Calculated properties

Crystal & Symmetry & System & Theory & Remark & Fermi contact term for ⁶⁹Ga [MHz] & ⁶⁹Ga anisotropic hyperfine parameter b (A∥ = a + 2b) [MHz] \\
\hline
monoclinic gallium(III) oxide & - & indium on the gallium site adjacent to beryllium on the gallium site, charge 0, spin 1/2, on the Ga site with 4 O at a mean 1.84 Å and the Ga site with 6 O at a mean 2.00 Å, about C1 symmetry, nucleus: Ga with 6 O at 1.91 to 2.10 Å, 2.1 Å from the atom with the most spin & PBEsol on HSE06 geometries & the isotropic part lacks core polarization & -44.3 & -0.75 \\
GaP (gallium phosphide) & - & vacancy on the phosphorus sublattice adjacent to magnesium on the gallium site, charge -1, spin 1/2, about Cs symmetry, nucleus: Ga with 4 P at 2.36 to 2.37 Å, 3.98 Å from the atom with the most spin & DD-PBE0 on HSE06 geometries & the isotropic part lacks core polarization & 84.3 & 3.71 \\
wurtzite GaN & P63mc & In on Ga's site next to interstitial F, charge 0, spin 1/2, about C1 symmetry, nucleus: Ga with 4 N at 1.91 to 1.94 Å, 1.91 Å from the atom with the most spin & r2SCAN on HSE06 geometries & this charge is never the stable one; the isotropic part lacks core polarization; in a test radical the isotropic part was over 25% off the all-electron value & -102 & 4.26 \\
rutile GeO2 & P42/mnm & Al on Ge's site next to Ga on Ge's site, charge 0, spin 1, about Cs symmetry, nucleus: Ga with 6 O at 1.87 to 2.06 Å, part of the defect, 2.06 Å from the atom with the most spin & DD-PBE0 on HSE06 geometries & the isotropic part lacks core polarization & -36.2 & -0.78 \\
alpha-quartz silica & - & germanium on the silicon site adjacent to gallium on the silicon site, charge +1, spin 1, about C1 symmetry, nucleus: Ga with 4 O at 1.73 to 1.95 Å, part of the defect, 1.95 Å from the atom with the most spin & r2SCAN on HSE06 geometries & the isotropic part lacks core polarization; in a test radical the isotropic part was over 25% off the all-electron value & -72.2 & 1.12 \\
m-zirconium dioxide & - & vacancy on the oxygen sublattice adjacent to gallium on the zirconium site, charge -2, spin 1/2, on the O site with 3 Zr at a mean 2.09 Å, about C1 symmetry, nucleus: Ga with 2 O at 1.93 to 2.14 Å, part of the defect, 2.99 Å from the atom with the most spin & DD-PBE0 on HSE06 geometries & the isotropic part lacks core polarization & -167 & 11.5 \\
GaAs (gallium arsenide) & - & nitrogen on the arsenic site adjacent to gallium on the arsenic site, charge -1, spin 1/2, about C1 symmetry, nucleus: Ga with 4 Ga at 2.38 to 2.50 Å, part of the defect and with the most spin & DD-PBE0 on HSE06 geometries & the isotropic part lacks core polarization & -40.9 & 71.6 \\
α-Al2O3 & R-3c & Ga on Al's site next to Ga on Al's site, charge -1, spin 1/2, about C1 symmetry, nucleus: Ga with 4 O at 1.98 to 2.27 Å, part of the defect and with the most spin & r2SCAN on HSE06 geometries & this charge is never the stable one; the isotropic part lacks core polarization; in a test radical the isotropic part was over 25% off the all-electron value & 8797 & 3.95 \\
InGaZnO4 (IGZO) & P2/m & vacancy on the indium sublattice adjacent to nitrogen on the oxygen site, Ga and Zn ordered in rows, charge +1, spin 1/2, on the In site with 6 O at a mean 2.19 Å and the O site with 1 Ga and 3 In at a mean 2.15 Å, about C1 symmetry, nucleus: Ga with 5 O at 1.86 to 2.11 Å, 2.95 Å from the atom with the most spin & DD-PBE0 on HSE06 geometries & the isotropic part lacks core polarization & 22.9 & 1.75 \\